DFT results

| crystal | case | method | shortest bond from adsorbate C to surface Mo [Å] | shortest bond from adsorbate N to surface Mo [Å] | largest change in C-C bond length on adsorption [Å] | largest change in C-N bond length on adsorption [Å] | largest change in C-H bond length on adsorption [Å] |
|---|---|---|---|---|---|---|---|
| aminobenzene on an otherwise adsorbate-free Mo(110) facet | adsorbed without dissociation, 0.89/nm² | r2SCAN+rVV10 | 2.20 | 2.30 | 0.076 | 0.046 | 0.021 |